With ωB97X-D3(BJ), we obtain for the reactant complex of the gas-phase ligand exchange InF3 + SiH(CH3)3 → InHF2 + SiF(CH3)3 (singlet) a r(In–F) of the scissile bond of 1.95 angstrom, an indium-fluorine bond order from Mayer analysis for the bond that the reaction breaks of 0.78, a r(Si–H) of the scissile bond of 1.56 angstrom, a silicon-hydrogen bond order from Mayer analysis for the bond that the reaction breaks of 0.66, an indium–hydrogen distance for the bond that the reaction forms of 1.96 angstrom and a Mayer bond order of the In–H bond formed in the reaction of 0.26.
Calculations on an intermediate in the gas-phase exchange of ligands between TaF5 and In(CH3)3 to give Ta(CH3)F4 and In(CH3)2F (singlet, with both the reactant and the product bonds) with ωB97X-D3(BJ) yield an indium–fluorine distance for the bond that the reaction forms of 2.21 angstrom and a Mayer bond order of the In–F bond formed in the reaction of 0.23.